Calculated properties

formula & space group & method & result \\
\hline
Co1 Cs2 F6 Na1 & #12 & r²SCAN+U & bulk modulus 39 GPa \\
B1 Cu1 Pd3 Sr1 & #191 & DFT (r2SCAN) & volume 16.1 Å³ per atom \\